Computed values

Crystal	Case	Functional	Remark	Result
C-type Y2O3	C(Y) defect, on the 24d site with 6 O neighbours at a mean 2.28 Å	DFT (r2SCAN)	-	number of unpaired electrons (q = +1) 0.0; number of unpaired electrons (q = -1) 0.0; number of unpaired electrons (q = -2) 1; number of unpaired electrons (q = -3) 0.0; C site-projected magnetic moment inside the PAW augmentation sphere, defect charge -2 0.31 μB
low-density amorphous InGaZnO4 (4.75 g/cm³)	O atom (bonded to 2 Ga and 1 Zn; 3.26 Å from the defect) at interstitial H (charge +1; as a hydroxyl; nearest metals Zn at 2.5 Å, In at 2.6 Å, Ga at 2.6 Å, Zn at 2.6 Å and Zn at 2.8 Å)	LAK on r²SCAN geometries	such values missed their lab check; a learned potential made the glass; includes a lasting rearrangement of the glass	¹⁷O quadrupole coupling C_Q (eQV_zz/h) 4.75 MHz
amorphous SiO2 with 4.1 OH per nm²	isopropoxodimethylaluminium adsorbed on a full inhibitor layer of acetic acid (bound by AcOH + OH* → C2H3O2* + H2O; 3.4 per nm²), less one molecule per cell,, 1.45 nm² cell	HSE06-D3(BJ)//r²SCAN+rVV10	not checked against measurements; one patch of a glass that a learned potential made; the slab has a lower form	molecular E_ads, negative for exothermic adsorption -1.38 eV
amorphous oxide with a metal composition of In:Ga:Zn = 3:1:2	O atom (bonded to 2 In and 2 Zn; 3.15 Å from the defect) at interstitial H (charge -1; as H on metal; nearest metals Zn at 1.7 Å, Zn at 1.7 Å, In at 3.0 Å, In at 3.2 Å and Ga at 3.3 Å)	LAK on r²SCAN geometries	such values missed their lab check; a learned potential made the glass; the structure isn't a minimum in HSE06; usually not the lowest form at this charge; includes a lasting rearrangement of the glass	¹⁷O quadrupole coupling C_Q (eQV_zz/h) -1.94 MHz